DFT results

With MACE-MPA-0 (machine-learned potential), we obtain for monoclinic Sc2Ga3AlN6 (scandium gallium aluminum nitride) (C2/m) a K0 of 210 GPa.
Calculations on tetragonal Cs2PoCl2Br4 (I4/mmm) with PBEsol yield a K0 of 11 GPa.
Calculations on tetragonal intermetallic MoAl (P4/nmm) with PBEsol yield a K0 of 175 GPa.
Calculations on tetragonal intermetallic NbRh2Al3 (P4/mmm) with PET-OMat-S (machine-learned potential) yield a K0 of 167 GPa.
Calculations on tetragonal intermetallic Pt2NiCu3 (I4_1/amd) with MACE-MPA-0 (machine-learned potential) yield a K0 of 168 GPa.
With LDA, we obtain for trigonal InGeTe3 (P-31m) a K0 of 29 GPa.
With r2SCAN, we obtain for tetragonal AgBiF4 (silver bismuth fluoride) (P4/mmm) a K0 of 81 GPa.
Calculations on tetragonal intermetallic Fe5CoRh2 (I4/mmm) with PBEsol yield a K0 of 214 GPa.
With PBEsol, we obtain for hexagonal intermetallic HfRu6Zn (P-6m2) a K0 of 256 GPa.
With PBEsol, we obtain for monoclinic GaAl4InP3Sb3 (Pm) a K0 of 64 GPa.
With PBEsol, we obtain for K2HF (R-3m) a K0 of 22 GPa.
With PET-OMat-S (machine-learned potential), we obtain for monoclinic SrYCuSe3 (strontium yttrium copper selenide) (P2_1/m) a K0 of 47 GPa.
Calculations on hexagonal intermetallic NbVIr6 (P-6m2) with PBEsol yield a K0 of 349 GPa.
Calculations on CoSeBr (C2/m) with rVV10 yield a K0 of 38 GPa.
With EAM (force field), we obtain for tetragonal intermetallic MgPt4Ni4 (I4/mmm) a K0 of 180 GPa.
Calculations on TaNO (I41md) with SevenNet-l3i5 (machine-learned potential) yield a K0 of 213 GPa.
Calculations on tetragonal intermetallic MnFe2Al3 (P4/mmm) with PET-OMat-S (machine-learned potential) yield a K0 of 155 GPa.
Calculations on monoclinic ordered Sc2Te2.25Se0.75 (Pm) with PET-MAD-S 1.6 (machine-learned potential) yield a K0 of 41 GPa.
With r2SCAN, we obtain for monoclinic Ba2AlSnAs (barium aluminum tin arsenide) (P2_1/m) a K0 of 30 GPa.
With PBEsol, we obtain for tetragonal intermetallic Mg4PdAl (I422) a K0 of 61 GPa.
With MACE-MPA-0 (machine-learned potential), we obtain for tetragonal intermetallic RuRh2Co (P4/mmm) a K0 of 275 GPa.
Calculations on tetragonal intermetallic HfPd5Al (P4/mmm) with PBEsol yield a K0 of 175 GPa.
Calculations on tetragonal ordered Li2S0.5Se0.5 (P4/mmm) with PET-OMat-S+D3(BJ) (machine-learned potential) yield a K0 of 43 GPa.
Calculations on orthorhombic intermetallic La3In2 (Immm) with PET-OMat-S (machine-learned potential) yield a K0 of 38 GPa.
Calculations on orthorhombic intermetallic Pt5Zn3 (Cmmm) with HSE06 yield a K0 of 206 GPa.
With PET-OMat-S (machine-learned potential), we obtain for hexagonal intermetallic Nb2NiAl3 (P6_3/mmc) a K0 of 152 GPa.
Calculations on rhombohedral MgZn4S3Te2 (R3m) with PET-OMAD-S (machine-learned potential) yield a K0 of 56 GPa.
With PBEsol, we obtain for monoclinic intermetallic Li8SrCaBi4 (P2/m) a K0 of 29 GPa.
Calculations on SrCaGe (P-62m) with PBEsol yield a K0 of 36 GPa.
With SevenNet-0 (machine-learned potential), we obtain for tetragonal intermetallic RbMgBi (P4/nmm) a K0 of 19 GPa.
Calculations on hexagonal intermetallic SrAgCu (P-6m2) with PET-OMAD-S (machine-learned potential) yield a K0 of 46 GPa.
Calculations on cubic intermetallic MnFeNiGa (F-43m) with PET-OMat-S (machine-learned potential) yield a K0 of 176 GPa.